crystal	case	theory	maximum Si-H bond length within the adsorbate [Å]	intra-adsorbate Si–Si bond length [Å]
Si3H8/NiSi(111) adsorption system (Ni/Si-terminated, precovered with 2.6 Si atoms nm⁻²)	1.16 nm² cell	rev-vdW-DF2	1.50	2.35